Simulation summary

Within SG4, trigonal Pd₃SeS₅ (P3m1, trigonal) (remark: doubtful) is found to have a DOS near E_F (about ±0.2 eV) of 0.371 states/eV per atom.
Within HSE06, BeZnTe2 (Pmc21) is found to have an effective mass of electrons of 0.31 m₀.